When anatase TiO$_{2}$ co-doped with 1 Sc and 1 P on Ti sites per 8 formula units (lowest-energy config. found, stress σ = 0) is calculated with DFT-PBEsol (remark: the same calculation in r2SCAN+rVV10 missed its lab check; these methods wrongly put other TiO2 phases below rutile), the energy relative to the rutile phase is -77.0 meV per formula unit.

We ran DFT (LDA) on brookite (TiO$_{2}$)_8 containing 4 substitutional Te at Ti positions (disorder modeled by one quasirandom supercell at zero stress) (remark: the same calculation in r2SCAN+rVV10 missed its lab check; functionals give different forms of the rutile cell; these methods wrongly put other TiO2 phases below rutile; the brookite cell's phonons weren't tested) and found that its energy relative to the rutile phase is -138.7 meV per formula unit.

We ran HSE06 on r²SCAN+rVV10 geometries on the α-PbO$_{2}$-type polymorph of TiO$_{2}$ with 1 Ga-for-Ti and 1 Cl-for-O substitutions in 8 f.u. (lowest-energy config. found, stress σ = 0) (remark: the same calculation in r2SCAN+rVV10 missed its lab check; these methods wrongly put other TiO2 phases below rutile; the α-PbO2-type cell's phonons weren't tested) and found that its energy relative to the rutile phase is 32.0 meV per formula unit.

When anatase TiO2 with 2 Ca for Ti and 2 O vacancies in 8 formula units (lowest arrangement found, stress-free) is calculated with DFT-PBEsol (remark: the same calculation in r2SCAN+rVV10 missed its lab check; the rutile cell is probably only metastable; the rutile cell is partly reconstructed; the anatase cell is probably only metastable; the anatase cell is partly reconstructed; these methods wrongly put other TiO2 phases below rutile), the energy relative to the rutile phase is -165.8 meV per formula unit.

When brookite TiO2 with 4 Al for Ti and 2 O vacancies in 8 formula units (lowest-energy config. found, stress σ = 0) is calculated with DFT-PBEsol (remark: the same calculation in r2SCAN+rVV10 missed its lab check; the rutile cell is probably only metastable; the brookite cell is partly reconstructed; these methods wrongly put other TiO2 phases below rutile; the brookite cell's phonons weren't tested), the energy relative to the rutile phase is -181.5 meV per formula unit.

When brookite (TiO$_{2}$)_16 containing 1 substitutional Zr at Ti positions (fully relaxed) is calculated with DFT-PBEsol (remark: the same calculation in r2SCAN+rVV10 missed its lab check; these methods wrongly put other TiO2 phases below rutile; the brookite cell's phonons weren't tested), the energy relative to the rutile phase is -44.6 meV per formula unit.

We ran DFT-PBEsol on the anatase polymorph of TiO$_{2}$ with 1 O-site vacancy and substitution of 2 Ti by Al per 16 formula units (lowest-energy config. found, stress σ = 0) (remark: the same calculation in r2SCAN+rVV10 missed its lab check; these methods wrongly put other TiO2 phases below rutile) and found that its energy relative to the rutile phase is -24.5 meV per formula unit.

When defective TiO$_{2}$ (structure type α-PbO$_{2}$) with 1 Ti missing and 4 O substituted by F in 16 f.u. (lowest-energy config. found, stress σ = 0) is calculated with DFT (LDA) (remark: the same calculation in r2SCAN+rVV10 missed its lab check; these methods wrongly put other TiO2 phases below rutile; the α-PbO2-type cell's phonons weren't tested), the energy relative to the rutile phase is -24.6 meV per formula unit.

We ran r²SCAN+rVV10 on α-PbO2-type TiO2 with 4 Ga for Ti and 2 O vacancies in 8 formula units (lowest arrangement found, stress-free) (remark: this method missed its lab check; the rutile cell is probably only metastable; the α-PbO2-type cell is probably only metastable; the α-PbO2-type cell is partly reconstructed; these methods wrongly put other TiO2 phases below rutile; the α-PbO2-type cell's phonons weren't tested) and found that its energy relative to the rutile phase is -221.9 meV per formula unit.

When brookite TiO2 with 6 Hf for Ti in 8 formula units (one quasi-random cell, stress-free) is calculated with HSE06 on r²SCAN+rVV10 geometries (remark: the same calculation in r2SCAN+rVV10 missed its lab check; these methods wrongly put other TiO2 phases below rutile; the brookite cell's phonons weren't tested), the energy relative to the rutile phase is -23.8 meV per formula unit.

We ran r²SCAN+rVV10 on the α-PbO$_{2}$-type polymorph of TiO$_{2}$ with 1 In-for-Ti and 1 Cl-for-O substitutions in 8 f.u. (lowest-energy config. found, stress σ = 0) (remark: this method missed its lab check; these methods wrongly put other TiO2 phases below rutile; the α-PbO2-type cell's phonons weren't tested) and found that its energy relative to the rutile phase is 25.1 meV per formula unit.

We ran HSE06 on r²SCAN+rVV10 geometries on anatase TiO$_{2}$:Mg,H (1 Mg replacing Ti, 2 interstitial H, 8-formula-unit cell) (lowest-energy config. found, stress σ = 0) (remark: the same calculation in r2SCAN+rVV10 missed its lab check; these methods wrongly put other TiO2 phases below rutile) and found that its energy relative to the rutile phase is -37.7 meV per formula unit.

When anatase TiO2 with 4 Ta for Ti and 1 Ti vacancy in 12 formula units (lowest arrangement found, stress-free) is calculated with r²SCAN+rVV10 (remark: this method missed its lab check; the rutile cell can't hold a distortion that may lower it; these methods wrongly put other TiO2 phases below rutile), the energy relative to the rutile phase is 0.6 meV per formula unit.

We ran DFT-PBEsol on Be-doped anatase TiO$_{2}$ (1 Be substituting for Ti and 1 interstitial Be per 8 formula units) (lowest-energy config. found, stress σ = 0) (remark: the same calculation in r2SCAN+rVV10 missed its lab check; the rutile cell is partly reconstructed; these methods wrongly put other TiO2 phases below rutile) and found that its energy relative to the rutile phase is 109.7 meV per formula unit.

When α-PbO$_{2}$-structured TiO$_{2}$ with 4 Ga_Ti and 4 Ta_Ti substitutions in 8 formula units (lowest-energy config. found, stress σ = 0) is calculated with DFT-PBEsol (remark: the same calculation in r2SCAN+rVV10 missed its lab check; these methods wrongly put other TiO2 phases below rutile; the α-PbO2-type cell's phonons weren't tested), the energy relative to the rutile phase is -104.0 meV per formula unit.

We ran DFT (LDA) on α-PbO2-type TiO2 with 4 Al for Ti and 2 O vacancies in 12 formula units (disorder modeled by one quasirandom supercell at zero stress) (remark: the same calculation in r2SCAN+rVV10 missed its lab check; the α-PbO2-type cell is partly reconstructed; these methods wrongly put other TiO2 phases below rutile; the α-PbO2-type cell's phonons weren't tested) and found that its energy relative to the rutile phase is -14.9 meV per formula unit.

When α-PbO2-type TiO2 with 2 Ta for Ti and 2 N for O in 8 formula units (lowest arrangement found, stress-free) is calculated with HSE06 on r²SCAN+rVV10 geometries (remark: the same calculation in r2SCAN+rVV10 missed its lab check; these methods wrongly put other TiO2 phases below rutile; the α-PbO2-type cell's phonons weren't tested), the energy relative to the rutile phase is -8.3 meV per formula unit.

When α-PbO2-type TiO2 with 1 Pb for Ti and 1 O vacancy in 12 formula units (lowest arrangement found, stress-free) is calculated with DFT (LDA) (remark: the same calculation in r2SCAN+rVV10 missed its lab check; the rutile cell is partly reconstructed; the rutile cell can't hold a distortion that may lower it; the α-PbO2-type cell is partly reconstructed; these methods wrongly put other TiO2 phases below rutile; the α-PbO2-type cell's phonons weren't tested), the energy relative to the rutile phase is -60.3 meV per formula unit.

We ran HSE06 on r²SCAN+rVV10 geometries on anatase TiO$_{2}$:Ca,H (1 Ca replacing Ti, 2 interstitial H, 16-formula-unit cell) (lowest-energy config. found, stress σ = 0) (remark: the same calculation in r2SCAN+rVV10 missed its lab check; the rutile cell can't hold a distortion that may lower it; these methods wrongly put other TiO2 phases below rutile) and found that its energy relative to the rutile phase is -82.3 meV per formula unit.

We ran DFT-PBEsol on anatase TiO2 with 1 Sr for Ti and 2 F for O in 16 formula units (lowest arrangement found, stress-free) (remark: the same calculation in r2SCAN+rVV10 missed its lab check; the rutile cell can't hold a distortion that may lower it; these methods wrongly put other TiO2 phases below rutile) and found that its energy relative to the rutile phase is -116.7 meV per formula unit.

When anatase TiO2 with 1 N for O and 1 interstitial H in 16 formula units (lowest arrangement found, stress-free) is calculated with DFT (LDA) (remark: the same calculation in r2SCAN+rVV10 missed its lab check; the rutile cell can't hold a distortion that may lower it; these methods wrongly put other TiO2 phases below rutile), the energy relative to the rutile phase is -37.2 meV per formula unit.

When brookite (TiO$_{2}$)_8 containing 3 substitutional Ge at Ti positions (disorder modeled by one quasirandom supercell at zero stress) is calculated with HSE06 on r²SCAN+rVV10 geometries (remark: the same calculation in r2SCAN+rVV10 missed its lab check; these methods wrongly put other TiO2 phases below rutile; the brookite cell's phonons weren't tested), the energy relative to the rutile phase is 11.3 meV per formula unit.

When brookite-type TiO$_{2}$ with 2 Sc on the Ti sublattice and 1 vacancy on the O sublattice per 16 formula units (lowest-energy config. found, stress σ = 0) is calculated with HSE06 on r²SCAN+rVV10 geometries (remark: the same calculation in r2SCAN+rVV10 missed its lab check; the rutile cell can't hold a distortion that may lower it; these methods wrongly put other TiO2 phases below rutile; the brookite cell's phonons weren't tested), the energy relative to the rutile phase is -46.7 meV per formula unit.

When anatase TiO$_{2}$ co-doped with 1 Y on Ti and 1 Cl on O sites per 8 formula units (lowest-energy config. found, stress σ = 0) is calculated with HSE06 on r²SCAN+rVV10 geometries (remark: the same calculation in r2SCAN+rVV10 missed its lab check; these methods wrongly put other TiO2 phases below rutile), the energy relative to the rutile phase is 70.7 meV per formula unit.

We ran r²SCAN+rVV10 on the α-PbO$_{2}$-type polymorph of TiO$_{2}$ with 2 Sb-for-Ti and 2 N-for-O substitutions in 8 f.u. (lowest-energy config. found, stress σ = 0) (remark: this method missed its lab check; these methods wrongly put other TiO2 phases below rutile; the α-PbO2-type cell's phonons weren't tested) and found that its energy relative to the rutile phase is -33.4 meV per formula unit.

When anatase TiO$_{2}$ co-doped with 1 N and 1 F on O sites per 8 formula units (lowest-energy config. found, stress σ = 0) is calculated with DFT (LDA) (remark: the same calculation in r2SCAN+rVV10 missed its lab check; these methods wrongly put other TiO2 phases below rutile), the energy relative to the rutile phase is -29.9 meV per formula unit.

When the anatase polymorph of TiO$_{2}$ with 1 O-site vacancy and substitution of 2 Ti by Er per 12 formula units (lowest-energy config. found, stress σ = 0) is calculated with DFT-PBEsol (remark: the same calculation in r2SCAN+rVV10 missed its lab check; the rutile cell can't hold a distortion that may lower it; these methods wrongly put other TiO2 phases below rutile), the energy relative to the rutile phase is -68.4 meV per formula unit.

We ran r²SCAN+rVV10 on anatase TiO$_{2}$ co-doped with 1 Ta on Ti and 1 N on O sites per 16 formula units (lowest-energy config. found, stress σ = 0) (remark: this method missed its lab check; these methods wrongly put other TiO2 phases below rutile) and found that its energy relative to the rutile phase is -7.2 meV per formula unit.

When defective TiO$_{2}$ (structure type α-PbO$_{2}$) with 1 O missing and 1 Ti substituted by Ba in 12 f.u. (lowest-energy config. found, stress σ = 0) is calculated with r²SCAN+rVV10 (remark: this method missed its lab check; the rutile cell is probably only metastable; the rutile cell is partly reconstructed; the rutile cell can't hold a distortion that may lower it; the α-PbO2-type cell is probably only metastable; the α-PbO2-type cell is partly reconstructed; these methods wrongly put other TiO2 phases below rutile; the α-PbO2-type cell's phonons weren't tested), the energy relative to the rutile phase is -96.8 meV per formula unit.

When the anatase polymorph of TiO$_{2}$ with 1 O-site vacancy and substitution of 2 Ti by B per 8 formula units (lowest-energy config. found, stress σ = 0) is calculated with r²SCAN+rVV10 (remark: this method missed its lab check; the rutile cell is probably only metastable; the anatase cell is probably only metastable; these methods wrongly put other TiO2 phases below rutile), the energy relative to the rutile phase is -48.3 meV per formula unit.

We ran r²SCAN+rVV10 on W-doped anatase TiO$_{2}$ (2 W on Ti sites and 1 Ti vacancy per 8 formula units) (lowest-energy config. found, stress σ = 0) (remark: this method missed its lab check; these methods wrongly put other TiO2 phases below rutile) and found that its energy relative to the rutile phase is 49.6 meV per formula unit.

When α-PbO2-type TiO2 with 2 La for Ti and 2 Cl for O in 8 formula units (lowest arrangement found, stress-free) is calculated with DFT (LDA) (remark: the same calculation in r2SCAN+rVV10 missed its lab check; the rutile cell is probably only metastable; the rutile cell is partly reconstructed; the α-PbO2-type cell is partly reconstructed; these methods wrongly put other TiO2 phases below rutile; the α-PbO2-type cell's phonons weren't tested), the energy relative to the rutile phase is -153.2 meV per formula unit.